First-principles data

HSE run on orthorhombic CoO2Rb3 [#62] finished: electronic permittivity = 3.31, refractive index = 1.82, birefringence = 0.077, reflectance below the gap = 0.085, electronic polarisability = 15.2 Å³ per formula unit
r²SCAN+rVV10 run on tetragonal Br2Ca2CuO2 [#139], 300 K finished: median speed (heat carriers along the worst direction) = 1.0 km/s, median lifetime (heat carriers along the worst direction) = 8.2 ps
r²SCAN+rVV10 and r²SCAN run on orthorhombic tellurium(IV) fluoride (TeF4) [#19] finished: strongest infrared line = 167 cm-1, strongest infrared line's intensity = 198 km/mol, total infrared intensity = 1756 km/mol, highest polar longitudinal frequency = 680 cm-1
r²SCAN run on karrooite (magnesium dititanate), 300 K finished: lattice thermal conductivity = 9.8 W/(m K), isotopically pure lattice thermal conductivity = 9.9 W/(m K), lattice thermal conductivity in 100 nm grains = 5.8 W/(m K), lattice thermal diffusivity = 3.7 mm²/s, isochoric heat capacity = 2.67 MJ/(m³ K), heat capacity weighted anharmonic linewidth percent of frequency = 2.9